{"compound": "monoclinic O6TeZn3", "space_group": "C2/c, no. 15", "method": "HSE06", "calculated band gap Eg [eV]": 3.24}